Compound, Space group, System, Theory, Result
LiO6SbTe, R3, "temperature: 600, bands: hse06, carriers: electrons, doping: 19", "AMSET without the carriers' screening of phonons (r2SCAN's bands fitted to HSE06's, with spin-orbit coupling)", Seebeck coefficient with 10¹⁹ electrons per cm³ at 600 K by AMSET -260 μV/K; peak power factor with electrons at 600 K by AMSET 2.0 μW/(cm K²); peak power factor with electrons at 600 K by AMSET along the best axis 2.6 μW/(cm K²); ratio of the best axis's peak power factor with electrons at 600 K by AMSET to the worst axis's at that doping 1.5; peak figure of merit with electrons at 600 K for an assumed lattice 0.11
AgCuCdSiSe4, I-4, "temperature: 600, bands: hse06, carriers: electrons, doping: 19", "AMSET without the carriers' screening of phonons (r2SCAN's bands fitted to HSE06's, with spin-orbit coupling)", Seebeck coefficient with 10¹⁹ electrons per cm³ at 600 K by AMSET -159 μV/K
CuGaSSe, Cc, "temperature: 600, bands: hse06, carriers: electrons, doping: 19", "AMSET without the carriers' screening of phonons (r2SCAN's bands fitted to HSE06's, with spin-orbit coupling)", Seebeck coefficient with 10¹⁹ electrons per cm³ at 600 K by AMSET -171 μV/K; peak power factor with electrons at 600 K by AMSET 7.0 μW/(cm K²); peak power factor with electrons at 600 K by AMSET along the best axis 7.2 μW/(cm K²); ratio of the best axis's peak power factor with electrons at 600 K by AMSET to the worst axis's at that doping 1.1; peak figure of merit with electrons at 600 K for an assumed lattice 0.33
H2HfS, P-3m1, "temperature: 600, bands: hse06, carriers: electrons, doping: 19", "AMSET without the carriers' screening of phonons (r2SCAN's bands fitted to HSE06's, with spin-orbit coupling)", Seebeck coefficient with 10¹⁹ electrons per cm³ at 600 K by AMSET -513 μV/K; peak power factor with electrons at 600 K by AMSET 12.6 μW/(cm K²); peak power factor with electrons at 600 K by AMSET along the best axis 17.6 μW/(cm K²); ratio of the best axis's peak power factor with electrons at 600 K by AMSET to the worst axis's at that doping 6.1; peak figure of merit with electrons at 600 K for an assumed lattice 0.60
γ-GeTe, -, -, "AMSET without the carriers' screening of phonons (r2SCAN's bands fitted to HSE06's, with spin-orbit coupling)", Seebeck coefficient with 10¹⁹ electrons per cm³ at 600 K by AMSET -282 μV/K; rate at which polar phonons scatter electrons in the pure crystal at 600 K 36.2 per ps
chalcopyrite AgInS2, I-42d, "temperature: 600, bands: hse06, carriers: electrons, doping: 19", "AMSET without the carriers' screening of phonons (r2SCAN's bands fitted to HSE06's, with spin-orbit coupling)", Seebeck coefficient with 10¹⁹ electrons per cm³ at 600 K by AMSET -175 μV/K; peak power factor with electrons at 600 K by AMSET 4.4 μW/(cm K²); peak power factor with electrons at 600 K by AMSET along the best axis 4.4 μW/(cm K²); ratio of the best axis's peak power factor with electrons at 600 K by AMSET to the worst axis's at that doping 1.0; peak figure of merit with electrons at 600 K for an assumed lattice 0.22
CdCu2S3SeSi, Pmn21, "temperature: 600, bands: hse06, carriers: electrons, doping: 19", "AMSET without the carriers' screening of phonons (r2SCAN's bands fitted to HSE06's, with spin-orbit coupling)", Seebeck coefficient with 10¹⁹ electrons per cm³ at 600 K by AMSET -204 μV/K; peak power factor with electrons at 600 K by AMSET 5.0 μW/(cm K²); peak power factor with electrons at 600 K by AMSET along the best axis 6.1 μW/(cm K²); ratio of the best axis's peak power factor with electrons at 600 K by AMSET to the worst axis's at that doping 1.5; peak figure of merit with electrons at 600 K for an assumed lattice 0.25